Calculated properties

Formula & Space group & System & Theory & E$_{form}$ [eV atom⁻¹] & measured \\
\hline
rhombohedral Cs$_{2}$Cr$_{3}$ThO$_{12}$ & No. 146 & - & r2SCAN & -2.34 & - \\
trigonal Mg$_{11}$Bi$_{8}$ & No. 156 & - & PBE & -0.17 & - \\
hexagonal Hf$_{6}$GeAs$_{2}$ & No. 189 & - & r2SCAN & -0.79 & - \\
ScAl3O6 & R3 & - & HSE06 & -3.24 & - \\
SrPt3Al2 & P6/mmm & - & r2SCAN & -1.11 & - \\
KNi2GeO6 & Cmcm & - & r²SCAN+rVV10 & -1.47 & - \\
cubic Li$_{4}$Ge$_{3}$O$_{8}$ & No. 213 & spin polarisation off & r²SCAN+U & -2.12 & - \\
tetragonal BaP$_{4}$ & No. 137 & - & r²SCAN+rVV10 & -0.58 & - \\
tetragonal Mn$_{3}$Ni$_{4}$As$_{3}$ & No. 119 & - & r2SCAN & -0.32 & - \\
tetragonal Cu$_{6}$NbVSe$_{8}$ & No. 111 & - & r2SCAN & -0.59 & - \\
cubic perovskite CsCaCl$_{3}$ & - & - & r²SCAN0 & -2.66 & - \\
BaS2O7 & P2/c & - & HSE06 & -1.86 & - \\
UNpF9 & P422 & - & r2SCAN & -3.78 & - \\
trigonal Rb$_{3}$Mg$_{4}$Sb$_{5}$O$_{18}$ & No. 150 & - & r²SCAN+rVV10 & -2.06 & - \\
monoclinic CrRh$_{2}$VO$_{6}$ & No. 4 & - & r²SCAN+U & -1.69 & - \\
hexagonal Ba$_{3}$SnTeS$_{7}$ & No. 173 & - & r²SCANh & -1.46 & - \\
tetragonal ordered Cs$_{0.8}$Rb$_{0.2}$I & No. 87 & - & r2SCAN & -1.76 & - \\
TaNbWOs & Pnma & - & PBE & -0.23 & - \\
tetragonal LaGaAl & No. 109 & - & r2SCAN & -0.67 & - \\
BrCl & Cmcm & - & HSEsol & -0.04 & - \\
monoclinic Cs$_{2}$SrMgBi$_{2}$ & No. 11 & - & r²SCAN+rVV10 & -0.75 & - \\
trigonal La$_{2}$LuCl$_{9}$ & No. 150 & - & HSE06 & -2.52 & - \\
cubic ScCo$_{2}$Al & No. 225 & - & PBE & -0.50 & - \\
monoclinic Na$_{3}$LiGe$_{2}$O$_{6}$ & No. 4 & - & r2SCAN & -1.98 & - \\
tetragonal Sr$_{2}$NiO$_{3}$Cl & No. 129 & - & r2SCAN & -2.35 & - \\
B3 BeS & - & - & r2SCAN & -1.22 & formation enthalpy -56.1 kcal/mol (sphalerite, powder) \\
monoclinic CsKPt$_{2}$Te$_{4}$ & No. 8 & - & PBE & -0.61 & - \\
Rb2NiCl5 & P4/mmm & - & r²SCAN+U+rVV10 & -1.49 & - \\
hexagonal K$_{3}$Sc(O$_{2}$)$_{3}$ & No. 176 & - & r2SCAN & -1.58 & - \\
WB2C2 & P63/mmc & - & HSE06 & 0.26 & - \\
Mn4Al5Si3 & P4mm & - & r2SCAN & -0.25 & - \\
trigonal SnMoN$_{2}$S & No. 156 & - & r2SCAN & -0.20 & - \\